Simulation summary

Zn2Sn2P2BiSb in P1 / r2SCAN / energy of mixing ΔE_mix (reference states: ZnSnPSb and ZnSnPBi, both in space group Cc): 1.578 meV per atom